Computed values

Al(111) (clean), band of the bend of CH bonded to two C (mixed with the C-C stretch of CH bonded to two C; bend of CH bonded to two C and Ru; the highest in wavenumber of 6 such; one mode per cell) at the reacting site after the step RuCp2 → Ru(C5H5)* + C5H5*, cell area 1.1 nm²
functional: GGA-PBEsol
remark: not checked against measurements; the product may have lower forms
IR intensity per cell with the field normal to the surface: 0.0 km/mol

clean InAs(110), reaction PH3(g) → PH2* + H* (dissociative adsorption; PH2 goes to the In atom and H to the As atom) at two bonded surface atoms (bare In and bare As), 1.57 nm² cell
functional: r2SCAN+rVV10
remark: this method missed its lab check on barriers
activation barrier from the adsorbed state: 1.38 eV
transition state energy with respect to the isolated reactants: 0.68 eV
activation energy of the reverse reaction: 1.15 eV

loss of one Cl atom from adsorbed TiCl<sub>2</sub> to the Si/Ti-terminated Ti<sub>5</sub>Si<sub>3</sub>(0001) surface, leaving TiCl* and Cl*
functional: r2SCAN+rVV10//rev-vdW-DF2
remark: this method puts whole depositions too far uphill; run without spin, with rev-vdW-DF2's change with spin added; the program warned about an electronic state
reaction energy for separately adsorbed reactants and products: -0.51 eV

amorphous mixed oxide of indium, gallium and zinc in the atomic proportions 2:1:2, O atom (bonded to 2 In and 2 Zn; 3.19 Å from the defect) at interstitial H (charge -1; as H on metal; nearest metals Zn at 1.6 Å, In at 1.9 Å, Ga at 3.4 Å, Zn at 3.5 Å and Zn at 3.5 Å)
functional: LAK on r2SCAN geometries
remark: such values missed their lab check; a learned potential made the glass; usually not the lowest form at this charge
C_Q(¹⁷O): 0.99 MHz

ordered GeSe<sub>0.75</sub>S<sub>0.25</sub> (space group P-1), Ti at the Ge position (TiGe), ordered alloy, Wyckoff site 2i with 1 S and 2 Se neighbors at an average distance of 2.53 Å, chemical potentials of the pure elements
functional: rev-vdW-DF2 with HSE06 band edges
remark: not checked against measurements
formation energy (E<sub>F</sub> = E<sub>g</sub>/2): -0.57 eV
thermodynamically stable charge state at E<sub>F</sub> = E<sub>VBM</sub> + E<sub>g</sub>/2: 1 e

aqueous Si(OH)<sub>2</sub>F-OSi(OH)<sub>3</sub> + F⁻ reaction (Si–O cleavage, SiO<sub>2</sub> cluster model), cluster-continuum, 1 added explicit waters, etchant at 1 M, addition–elimination via an adduct
functional: ωB97M-V/C-PCM//B3LYP-D4
remark: this method missed its lab check; with so few waters the barrier may be far off
overall free-energy barrier ΔG‡ (25 °C, largest climb from the reactants or any earlier minimum): 66.5 kJ mol⁻¹
log10(k<sub>Eyring</sub>/s⁻¹) per bond at 25 °C with 1 mol/L etchant: 1.1

hydroxylated α-Al<sub>2</sub>O<sub>3</sub> (0001) facet with bridge-bonded OH at a surface concentration of 15.3/nm², C atom (in C5HF6O2, which has no bond to the surface; bonded to O and 2 C; one of 2 alike) of reacted hexafluoroacetylacetone (enol) (split into C5HF6O2 (with no bond to the surface) and H (on O)), areal coverage of 0.73 per square nanometer
functional: r2SCAN ΔSCF on r2SCAN+rVV10 geometries
remark: not checked against measurements; other products may be lower; less sure, as electrons probably drifted into a level that the hole pulls down
core-level C 1s binding-energy shift (relative to C bonded to O and 2 C in gaseous Hhfac, a mean over 2 such atoms): -2.75 eV
final-state (screening) part of the C 1s shift (relative to C bonded to O and 2 C in gaseous Hhfac, a mean over 2 such atoms): -0.94 eV

reaction SiH<sub>3</sub>Cl* → SiH<sub>2</sub>Cl* + H* on Co/Si-terminated CoSi(100) precovered with 1.9 (EtCp) per nm², surface cell area 1.56 nm²
functional: harmonic transition-state theory on optB88-vdW//rev-vdW-DF2
remark: the same calculation in rev-vdW-DF2 missed its lab check on clean surfaces' barriers; it may split as it lands
lg(k<sub>fwd</sub>/s⁻¹) at 200 °C: 8.9
lg(k<sub>fwd</sub>/s⁻¹) at 300 °C: 9.7
lg(k<sub>fwd</sub>/s⁻¹) at 400 °C: 10.3

the gas-phase abstraction HfCl4 + GeH3 → HfCl3 + GeH3Cl
functional: CCSD(T)//ωB97X-D3(BJ)
remark: the same calculation in ωB97M-V missed its lab check on transition metals' reaction enthalpies; strong spin-orbit coupling is left out
heat of reaction ΔH at 298 K: 93.9 kJ mol⁻¹

c-boron nitride, interstitial Br atom (Br<sub>i</sub>), at the lowest point of the migration energy curve
functional: HSE
remark: a rival form or path lies close; not checked against measurements
min eig(P<sub>ij</sub>), elastic dipole tensor, q = -1, E<sub>F</sub> − E<sub>VBM</sub> = 0 (positive for expansion): 50.9 eV
middle eigenvalue of the elastic dipole tensor, charge state -1, E<sub>F</sub> at the valence band maximum (positive for lattice expansion): 58.9 eV
maximum eigenvalue of the elastic dipole tensor P<sub>ij</sub> for q = -1 and E<sub>F</sub> = E<sub>VBM</sub> (positive = expansive): 101.6 eV

tetragonal ZrO<sub>2</sub>:Zn,Mo (P42/nmc, 6.25% Zn and 6.25% Mo relative to all cations), zero pressure, one Zr<sub>28</sub>Zn<sub>2</sub>Mo<sub>2</sub>O<sub>64</sub> SQS
functional: GGA-PBEsol
remark: not checked against measurements; the tetragonal cell is distorted, and is tetragonal only on average
pseudocubic short-axis length: 5.069 angstrom
median of the three pseudocubic lattice parameters: 5.091 angstrom
longest pseudocubic lattice parameter: 5.190 angstrom

NiCl2(10-14), ligand transfer Cl* + BBr3 → Br* + BClBr2, which hands Br to a top Ni atom (originally bonded to 5 Cl), 1.44 nm² cell
functional: HSE06-D3(BJ)//r2SCAN+rVV10
remark: not checked against measurements
adsorption energy of the reactant in the initial state, negative when bound: -0.95 eV
reaction energy at infinite separation of both reactants and products: -0.28 eV
ΔE from separated reactants to adsorbed products, prior to desorption: -0.75 eV
desorption energy of the product molecule: 0.47 eV

alpha-gallia (space group R-3c), Be at the Ga position (BeGa), under the most favourable growth conditions for the dopant, Δμ_Be = -4.89 eV and Δμ_Ga = -3.53 eV relative to the elemental phases
functional: r2SCAN with HSE06 band edges
remark: not checked against measurements
formation energy (charge +3, Fermi level at VBM): 0.53 eV
formation energy (charge +2, Fermi level at VBM): 0.91 eV
formation energy (charge +1, Fermi level at VBM): 1.81 eV
formation energy (charge 0, Fermi level at VBM): 3.06 eV
formation energy (charge -1, Fermi level at VBM): 4.16 eV
formation energy (E<sub>F</sub> = E<sub>g</sub>/2): 1.84 eV

dissociation SiH<sub>3</sub>Cl* → SiH<sub>3</sub>* + Cl* on the mixed Ru/Si-terminated RuSi(110) surface (CsCl structure) precovered with 3.1 PF<sub>3</sub> per nm², surface cell area 0.97 nm²
functional: rev-vdW-DF2
remark: not checked against measurements; it may split as it lands
reaction energy for separately adsorbed reactants and products: 0.17 eV

diffusion of the Mo self-interstitial along the coincidence interface of tetragonal MoSi2(110) with bcc Ta(110), 3:7 surface unit cells, twist angle 24.7°, in-plane strain in Ta of 1.4% and -3.1%
functional: GGA-PBEsol
remark: the same calculation in r2SCAN missed its lab check; an idealized interface; metastable, as the host can rebuild around the defect; the defect's lowest form includes an antisite, and might come apart; may depend on the cell's width
migration barrier in the easiest direction minus the bulk's, plus the segregation energy: -3.45 eV

H* on Si-terminated PtSi(011), axes b < a < c, pre-covered by 2.5 H*/nm², surface cell area 1.58 nm²
functional: RPBE//rev-vdW-DF2
remark: the same calculation in rev-vdW-DF2 missed its lab check on clean surfaces
ΔE<sub>f</sub> (vs. H<sub>2</sub>(g)): -0.59 eV
adsorption energy penalty vs. the clean surface (positive = weaker binding): 0.00 eV

unmodified gold (111), ordered monolayer of the carboxylic acid C8H8O2 (R-COOH → RCOO* + ½ H2, R = benzyl), surface density 3.43 molecules per nm², 1 in each cell
functional: optB88-vdW on rev-vdW-DF2 geometries
remark: not checked against measurements; noisy by about 0.05 eV; without the herringbone reconstruction
work function Φ of the uncoated substrate: 5.47 eV

decomposition of surface-bound O<sub>2</sub> to 2 surface-bound oxygen atoms on Ir(111) already carrying 7.8 Cl per nm², surface cell area 1.03 nm²
functional: optB88-vdW//rev-vdW-DF2
remark: the same calculation in rev-vdW-DF2 missed its lab check on clean surfaces' barriers; the layer rearranges into a higher form than its reference, and a lower one may exist; the search may have missed a lower arrangement of the layer
forward barrier E<sub>a</sub>,fwd, referenced to the adsorbed reactant: 0.13 eV
transition-state energy relative to the separately adsorbed products: 1.28 eV
TS energy shift, covered minus clean surface, gas-referenced: 0.64 eV

α-cristobalite SiO2(101) with 4.9 single silanols per nm², reaction CoCp(CO)2 → Co(C5H5)(CO)* + CO (neutral ligand's displacement), 1.63 nm² cell
functional: RPBE//r2SCAN+rVV10
remark: not checked against measurements
ΔE<sub>ads</sub> before reaction (negative if bound): 0.04 eV
E<sub>rxn</sub> (separated products vs. separated reactants): 2.21 eV
E(separated products, best site found) − E(separated reactants): 2.16 eV
energy of the adsorbed products relative to the separated reactants, before desorption: 2.17 eV
desorption energy E<sub>des</sub> (gaseous product): 0.04 eV

gallium(III) arsenide, B at the Ga position paired with an As vacancy defect (BGa–VAs), charge +1, Cs symmetry, local vibrational mode: the highest of 3
functional: RPBE at r2SCAN's lattice
ω<sub>harm</sub> (64-site cell, 1 k-point): 642 cm^-1

Si–Ge bond cleavage in SiH(OH)<sub>2</sub>-GeH<sub>3</sub> (a cluster model of SiGe) by HF together with H<sub>3</sub>O⁺ in aqueous solution, 3 additional explicit water molecules, 1 M preassociated etchant, associative pathway
functional: r2SCAN-D4/SMD//B3LYP-D4
remark: this method missed its lab check; the change with temperature is unreliable; ωB97M-V's barriers for Ge and SiGe are far above those from measured etch rates
base-10 logarithm of the per-bond Eyring rate in s⁻¹ at 80 °C and a pre-associated etchant concentration of 1 mol L⁻¹: 0.2

SiH2Cl2 adsorbed on Ge(100)-(2×1), with one SH and one H on each dimer, and every SH on the same side of the row, coverage 0.78 per nm², intact
functional: rev-vdW-DF2//r2SCAN+rVV10
remark: not checked against measurements
binding energy to the surface (negative if bound): -0.35 eV

bare Cu(111), C atom (bonded to H, 2 C and Ir; one of 5 alike) of intact adsorbed (1,3-cyclohexadiene)(methylcyclopentadienyl)iridium, coverage 0.67 per nm²
functional: PBEsol ΔSCF on r2SCAN+rVV10 geometries
remark: not checked against measurements; partly dissociated, with a bond stretched by over 18%
core-level C 1s binding-energy shift (relative to C bonded to H, 2 C and Ir in gaseous Ir(MeCp)(chd), a mean over 5 such atoms, after adding the adsorbate-free surface's work function): -0.73 eV

wurtzite GaN (space group P63mc), Fe on Ga's site next to interstitial F, net spin 3 μB at charge +1 and 4 μB at charge 0, in a metastable form at charge 0
functional: HISS
remark: the same atoms are lower as another defect; may be a broken-symmetry spin state; the pair isn't bound at some charges
generalised configuration coordinate offset ΔQ between the +1 and 0 charge states: 2.26 amu^½ Å
maximum ionic displacement between the +1 and 0 charge states: 0.31 angstrom